Computed values

KOH (Cmc21) / the Bethe-Salpeter equation (on r2SCAN's bands) / lowest singlet exciton binding energy from the Bethe–Salpeter equation: 1.061 eV / first bright exciton energy above S1: 233 meV / offset above S1 of the lowest singlet exciton that is not optically dark: 233 meV / total oscillator strength f_tot of the first bright exciton: 1.74 per nm³ / oscillator strength f of the lowest-energy bright exciton, maximized over light polarization: 5.2 per nm³ / exciton singlet–triplet splitting: 216.2 meV